Calculated properties

r²SCAN run on C (Fd-3m, cubic), uniaxial deformation normal to the (111) planes, Poisson effect suppressed finished: true stress at 13.5% tensile strain = 85.8 GPa, true stress at 14.2% tensile strain = 84.7 GPa, true stress at 15% tensile strain = 78.4 GPa
RPBE run on GaAs (F-43m, cubic), relaxed [111] tensile loading at a fixed hydrostatic pressure of −2 GPa, stress and strain measured from equilibrium at that pressure finished: true stress at 13.8% tensile strain = 7.16 GPa, true stress at 15% tensile strain = 6.86 GPa
RPBE run on Si (Fd-3m, cubic), [111] tensile test at a constant confining pressure of 8 GPa, other stresses relaxed, stress and strain measured from the hydrostatically compressed state finished: true stress at 1% tensile strain = 1.94 GPa, true stress at 2.5% tensile strain = 4.80 GPa, true stress at 5% tensile strain = 9.47 GPa, true stress at 7.5% tensile strain = 13.9 GPa, true stress at 10% tensile strain = 17.9 GPa, true stress at 12.5% tensile strain = 21.4 GPa
r²SCAN run on Ge (Fd-3m, cubic), [100] tensile test at a constant confining pressure of 4 GPa, other stresses relaxed, stress and strain measured from the hydrostatically compressed state finished: true stress at 1% tensile strain = 1.14 GPa, true stress at 2.5% tensile strain = 2.82 GPa, true stress at 5% tensile strain = 5.75 GPa, true stress at 7.5% tensile strain = 8.63 GPa, true stress at 10% tensile strain = 11.3 GPa, true stress at 12.5% tensile strain = 13.9 GPa
PBEsol run on Al (Fm-3m, cubic), uniaxial deformation normal to the (110) planes, Poisson effect suppressed finished: true stress at 1.2% tensile strain = 1.43 GPa, true stress at 3% tensile strain = 3.25 GPa, true stress at 6% tensile strain = 5.64 GPa, true stress at 9% tensile strain = 7.30 GPa, true stress at 12% tensile strain = 8.48 GPa, true stress at 15% tensile strain = 9.31 GPa
PBEsol run on AlAs (F-43m, cubic), under uniaxial tension along [110], all other stress components relaxed finished: true stress at 15% tensile strain = 11.0 GPa, true stress at 17.5% tensile strain = 12.0 GPa, true stress at 20% tensile strain = 12.3 GPa, true stress at 22.5% tensile strain = 12.2 GPa, true stress at 25% tensile strain = 10.1 GPa
r²SCAN run on CoSi2 (Fm-3m, cubic), fluorite lattice, [111] tensile loading under constant 8 GPa hydrostatic confinement, all other strains free to relax, stress and strain as increments from the hydrostatic preload (remark: the structure may change to another form before the highest stress; past the first instability in r2SCAN) finished: true stress at 25% tensile strain = 39.4 GPa, true stress at 27.5% tensile strain = 41.5 GPa, true stress at 30% tensile strain = 43.0 GPa, true stress at 32.5% tensile strain = 43.5 GPa, true stress at 35% tensile strain = 42.5 GPa
r²SCAN run on AlN (P63mc), ordered alloy with Y on 1 of 6 Al sites, wurtzite structure, neutral Al5YN6 cell of symmetry P31m, in tension along [0001], other stresses relaxed finished: true stress at 14.3% tensile strain = 32.9 GPa, true stress at 15% tensile strain = 32.7 GPa, true stress at 15.6% tensile strain = 32.3 GPa, true stress at 16.2% tensile strain = 29.9 GPa